crystal  symmetry  case  theory  remark  result  measured
MgCd2ZnSO3  No. 6  -0.8% uniaxial strain along [010]  HSE12s  -  lowest Γ-point phonon frequency excluding acoustic modes (imaginary reported as negative) 67.74 cm^-1  -
Cu2ScAlSe4  I-42m  +1% biaxial strain in the (001) plane  vdW-DF3-opt1  -  atomic volume 22.6 Å3/atom  -
Al2Te3  No. 9  at 1 GPa  HSE  -  calculated smallest valence-to-conduction band gap at the same k-point 2.240 eV  Al2Te3 (hexagonal, P63mc) at ambient pressure: band gap 2.3 eV
Ru2Al3  No. 139  -  DFT-LDA  -  electronic density of states near the Fermi level (within about 0.2 eV) 0.284 states/eV per atom  -
CsZnTlH4  No. 107  -  GGA-PBEsol  without LO-TO splitting  top zone-centre optical mode 1437 cm^-1  -
Re  No. 223  -  WC  -  electronic density of states near the Fermi level (within about 0.2 eV) 1.050 states/eV per atom  -
LaSc3S4  No. 221  -1.5% biaxial strain in the (001) plane  HSE12  -  electronic density of states near the Fermi level (within about 0.2 eV) 0.415 states/eV per atom; strain energy per atom 7.723 meV per atom; mean biaxial stress (tension positive) -4.310 GPa  -
CaLaCoCu  No. 38  on the lattice of CaLaIrCu  GGA-PBEsol  -  lowest Γ-point phonon frequency excluding acoustic modes (imaginary reported as negative) 62.15 cm^-1  -
NaLuTe2  No. 166  -  GGA-PBEsol  -  polarization-averaged long-wavelength refractive index 2.804; birefringence (ne − no) -0.483  -
K4TeSe  No. 123  on the lattice of Rb4TeSe  vdW-DF3-opt2  without LO-TO splitting  top zone-centre optical mode 130 cm^-1  -
Ta2WB6  No. 166  -  N12  -  calculated VBM–CBM gap 0.00 eV  -
Ti4AgC2Sb  P-6m2  -  GGA-PBEsol  -  electronic density of states near the Fermi level (within about 0.2 eV) 0.599 states/eV per atom; Hill shear modulus 62.83 GPa; Hill-averaged Young's modulus 164.3 GPa; C11 247.2 GPa; C12 113.4 GPa; C13 76.95 GPa  -
InAl2P3  P3m1  +0.5% biaxial strain in the (0001) plane  PBEsol on HSE06 bands+SOC  -  isotropically averaged electron mobility μe at 300 K 314.2 cm² V⁻¹ s⁻¹; average electron mobility in the strained plane at 300 K 333.4 cm² V⁻¹ s⁻¹; electron mobility μe normal to the strain plane at 300 K 275.8 cm² V⁻¹ s⁻¹; isotropically averaged hole mobility (T = 300 K) 108.5 cm² V⁻¹ s⁻¹; μh (strain-plane average, 300 K) 152.2 cm² V⁻¹ s⁻¹; out-of-plane hole mobility at 300 K (normal to the strain plane) 21.05 cm² V⁻¹ s⁻¹  -
KCuS  No. 194  -  r²SCAN  -  directional harmonic mean hole mass ⟨1/mh*⟩⁻¹ 0.326 m₀  -
Ga4SnSb2Te  I-42m  at 4 GPa  DFT-LDA  -  atomic volume 26.4 Å3/atom  -
K3H2F  No. 71  at 4.5 GPa  DFT-LDA  -  atomic volume 16.4 Å3/atom  -